optB88-vdW//rev-vdW-DF2 predicts that the reaction CH3CH2CH2* → CH3CH2CH* + H* on Al-terminated Ni2Al3(10-11) (remark: the same calculation in rev-vdW-DF2 missed its lab check) has an intrinsic activation energy of the surface step, from the adsorbed reactant of 1.44 eV.

RPBE//rev-vdW-DF2 gives the reaction SiI4* → SiI3* + I* on Si-terminated ZrSi2(021) (axes c < a < b) (remark: it probably has a faster way to split) an intrinsic activation energy of the surface step, from the adsorbed reactant of 0.16 eV and a transition-state energy relative to the gas-phase reactant of 0.21 eV.

r2SCAN+rVV10//rev-vdW-DF2 gives the reaction Ru(tmm)(CO)3* → Ru(tmm)(CO)2* + CO* on Al-terminated RuAl(100) precovered with 1.9 tmm per nm² (1.61 nm² cell, tmm: trimethylenemethane) (remark: the same calculation in rev-vdW-DF2 missed its lab check on clean surfaces' barriers) an intrinsic activation energy of the surface step, from the adsorbed reactant of 0.31 eV and a transition-state energy relative to the gas-phase reactant of -1.37 eV.

optB88-vdW//rev-vdW-DF2 predicts that the reaction Rh(acac)3* → Rh(CH3C(O)CC(CH3)O)(acac)2* + H* on Al/Rh-terminated RhAl(110) (acac: acetylacetonate) (remark: the same calculation in rev-vdW-DF2 missed its lab check; the barrier may be far too high, as the path may not begin at the reactant's lowest pose) has an intrinsic activation energy of the surface step, from the adsorbed reactant of 1.27 eV and a transition-state energy relative to the gas-phase reactant of -0.34 eV.

optB88-vdW//rev-vdW-DF2 predicts that the reaction Ni(Me-amd)2* → Ni(Me-amd)* + Me-amd* on Ni/Si-terminated NiSi(111) precovered with 1.3 Me-amd per nm² (1.54 nm² cell, Me-amd: N,N'-dimethylacetamidinate) (remark: the same calculation in rev-vdW-DF2 missed its lab check on clean surfaces' barriers; the surface itself rearranges) has an intrinsic activation energy of the surface step, from the adsorbed reactant of 0.55 eV, a transition-state energy relative to the gas-phase reactant of -3.87 eV and a change in transition-state energy from the clean surface, with both energies relative to the gas of 0.88 eV.

r2SCAN+rVV10//rev-vdW-DF2 predicts that the reaction cyclo[CH2CH2CH2CH2CH]* → cyclo[CH2CH2CH2CHCH]* + H* on Rh(100) (remark: the same calculation in rev-vdW-DF2 missed its lab check) has an intrinsic activation energy of the surface step, from the adsorbed reactant of 0.17 eV.

optB88-vdW//rev-vdW-DF2 gives the splitting of surface-bound Mo(NH2)(PF3)2 into surface-bound Mo(NH)(PF3)2 and one hydrogen adatom on the (001) face of beta-Mo2N terminated by molybdenum and nitrogen (remark: the same calculation in rev-vdW-DF2 missed its lab check) an intrinsic activation energy of the surface step, from the adsorbed reactant of 1.35 eV.

RPBE//rev-vdW-DF2 predicts that COH* → OH* + C* on Ir(100) has an intrinsic activation energy of the surface step, from the adsorbed reactant of 1.37 eV.

rev-vdW-DF2 gives the reaction Ti(CH3)2Cp2* → Ti(cyclo[CCHCHCHCH])(CH3)2(Cp)* + H* on Si-terminated C54-TiSi2(111) precovered with 8.8 Si per nm² (lateral cell area: 1.82 nm²) (remark: this method missed its lab check on clean surfaces' barriers; a pose with a barely broken bond is lower; an adsorbed state may be short-lived; the search may have missed a lower arrangement of the layer) an intrinsic activation energy of the surface step, from the adsorbed reactant of 0.84 eV.

RPBE//rev-vdW-DF2 predicts that the reaction Mo((CH3)3CN)2(CH3NCH2)(N(CH3)2)* → Mo((CH3)3CN)2(N(CH3)2)* + CH3NCH2* on Mo/Si-terminated tetragonal MoSi2(110) (remark: the barrier may be too low, as DFT didn't follow the whole path) has an intrinsic activation energy of the surface step, from the adsorbed reactant of 0.12 eV.

optB88-vdW//rev-vdW-DF2 gives AlH3F* dissociation to AlH3* + F* on the (110) face of Al-terminated D0₂₃ (ZrAl3-type) ZrAl3 (remark: the same calculation in rev-vdW-DF2 missed its lab check) an intrinsic activation energy of the surface step, from the adsorbed reactant of 0.17 eV.

rev-vdW-DF2 predicts that MoO2Br2* scission to MoO2Br* + Br* on Si-terminated Mo3Si (110) precovered by 7.4 Br nm⁻² (lateral cell area: 1.35 nm²) (remark: this method missed its lab check on clean surfaces' barriers; only an estimate, as no saddle converged) has an intrinsic activation energy of the surface step, from the adsorbed reactant of 1.37 eV and a transition-state energy relative to the gas-phase reactant of 1.01 eV.